{"formula": "tetragonal Ba₂ZrHfO₆", "sg": "P4/mmm", "xc": "PBE", "remark": "doubtful", "mh* (harmonic average over directions) [m_0]": 1.216}
{"formula": "orthorhombic GeSi₂O₆", "sg": "C222", "case": "+1.6% equibiaxial strain in (001)", "xc": "PET-MAD-S 1.6 (machine-learned potential)", "E(ε) − E(0) [meV/atom]": 2.846, "half-trace of the in-plane stress tensor (compression negative) [GPa]": 1.971}
{"formula": "SiSn", "sg": "R3m", "case": "-1% biaxial strain in the (0001) plane", "xc": "PET-OMat-S (machine-learned potential)", "mean atomic volume [A^3/atom]": 27.4}
{"formula": "trigonal Zn₄S₃Se", "sg": "P3m1", "xc": "Stillinger-Weber (force field)", "softest optical mode frequency at q = 0 (negative if unstable) [cm-1]": 59.32}
{"formula": "rutile TiO2", "sg": "P42/mnm", "case": "+1% uniaxial strain along [001]", "xc": "PBEsol", "one-third of the trace of the high-frequency dielectric tensor": 8.030, "directionally averaged long-wavelength refractive index": 2.834, "lab value": "unstrained TiO2 (rutile, P42/mnm): electronic permittivity 7, refractive index 2.58 (single crystal, at 633 nm)"}
{"formula": "tetragonal Zn₃SiO₅", "sg": "P4/nmm", "case": "-0.5% equibiaxial strain in (001)", "xc": "PBE", "mean atomic volume [A^3/atom]": 10.9}
{"formula": "trigonal GaAlNAs", "sg": "P3m1", "xc": "r²SCAN", "mean atomic volume [A^3/atom]": 16.5}
{"formula": "monoclinic TaNb₃As₂N₂", "sg": "Cm", "xc": "PBEsol", "mean bond length between the N site and its 6 nearest neighbours [Å]": 2.313}
{"formula": "orthorhombic TaIrO₄", "sg": "Cmmm", "xc": "PBE", "density of states N(E) averaged over approximately EF ± 0.2 eV [states/eV per atom]": 0.250, "polycrystalline shear modulus in the Voigt-Reuss-Hill approximation [GPa]": 71.81, "VRH Young's modulus [GPa]": 196.6, "ν_VRH": 0.369, "polycrystalline longitudinal sound velocity [km/s]": 5.737, "transverse wave speed cT in a polycrystalline solid [km/s]": 2.616}
{"formula": "orthorhombic ReNi₂Zn", "sg": "Pmmm", "xc": "PET-OMat-S (machine-learned potential)", "softest optical mode frequency at q = 0 (negative if unstable) [cm-1]": 93.49}
{"formula": "trigonal CuAlTe₂", "sg": "P3m1", "xc": "B3LYP", "calculated energy band gap [eV]": 0.29, "lab value": "CuAlTe2 (I-42d): band gap 2.06 eV (approximate)"}
{"formula": "tetragonal Pb₄C₃Ge", "sg": "P-4m2", "xc": "PBE", "remark": "doubtful: it includes the strain energy of another functional's geometry", "ΔHf [eV per atom]": 1.20}
{"formula": "tetragonal NbRuCoAl", "sg": "P4mm", "case": "uniaxial strain ε = +2% along [001]", "xc": "SevenNet-0 (machine-learned potential)", "remark": "doubtful: it relaxed to a cell whose proportions differ from the given one's by over 8%", "mean atomic volume [A^3/atom]": 13.9}
{"formula": "ScZn2", "sg": "I4/mmm", "xc": "PBEsol", "softest optical mode frequency at q = 0 (negative if unstable) [cm-1]": 148.2}
{"formula": "cubic HfPd₅", "sg": "F-43m", "xc": "PBEsol", "density of states N(E) averaged over approximately EF ± 0.2 eV [states/eV per atom]": 0.713}
{"formula": "In2GaAl3N6", "sg": "Cm", "case": "-1.2% biaxial strain in the (001) plane", "xc": "PBE", "average electron effective mass [m_0]": 0.20}